Q: What does PBEsol+D3(BJ) give for the (100) surface of RbBaBr3 (space group Pmmn) (4.9 Å film)?
A: The surface energy γ is 0.41 J/m2.

Q: What does SG4 give for the (100) surface of UBC (space group Cmcm, orthorhombic) (5.4 Å film) (remark: doubtful: it includes the strain energy of another functional's geometry)?
A: The surface energy γ is 3.09 J/m2.